First-principles data

* Co3Ni2Si10 (C2/m), Al substituting for Si (next to 2 Co and 2 Ni), 3.33% Al: r2SCAN+rVV10 D(E) averaged from about 0.4 eV below to about 0.4 eV above EF 0.220 states/eV per atom
* Ti2CoNiSi8 (Cmmm), Sc substituting for Ti, 1 in 4: r2SCAN (remark: doubtful: it includes the strain energy of another functional's geometry) substitution energy E_sub 0.20 eV
* ordered Sr₀.₅Ba₀.₅H₂(101) slab (P4/mmm), 7.1 Å slab: PBE surface energy per unit area 0.25 J m-2
* Ni (nickel), substitutional indium (InNi), x_In = 12.5%: RPBE (remark: doubtful) total spin moment ms of the cell 3.255 μ_B
* ordered Mg₀.₅Cd₀.₅Cl₂ (C2/m), two-dimensional structure, 2 layers thick: HSE06 E_vac − E_CBM 3.33 eV
* ordered BaZr₀.₅Hf₀.₅O₃ (P4/mmm), neutral barium vacancy (VBa), 30-atom supercell, elemental reference states: PBE+rVV10L (remark: doubtful: it includes the strain energy of another functional's geometry) E_form 8.54 eV
* In3Ga3As5Sb (P3m1), neutral As vacancy (site 2 of 5), 48-atom cell: HSE06 calculated occupied-unoccupied gap 0.000 eV
* YCl3 (C2/m): vdW-DF-cx (remark: doubtful) hole conductivity effective mass (directional harmonic mean) 1.764 m0
* CdSiH₆ (R3̄), gallium dopant on a silicon site (GaSi), substitution level 1/4: PBEsol D(E) averaged from about 0.4 eV below to about 0.4 eV above EF 0.108 states/eV per atom
* ordered Ge₀.₅Si₂.₅N₄ (Pm), neutral silicon vacancy (VSi) (site 4 of 5), 28-atom supercell, elemental reference states: optB88-vdW (remark: doubtful: it includes the strain energy of another functional's geometry) E_form 11.29 eV
* ordered PbZr₀.₅Ti₀.₅O₃ (I4mm), antimony dopant on a lead site (SbPb), substitution level 1/8: PBE cell parameter a 5.716 Å, length of lattice vector c 8.642 Å, average bond length at the dopant site (4 nearest neighbors) 2.156 Å, change in cell volume per atom -0.947 %
* zinc-blende InSb (F-43m), (110) surface, 11.7 Å film: revPBE (remark: doubtful: it includes the strain energy of another functional's geometry) surface energy per unit area 0.29 J m-2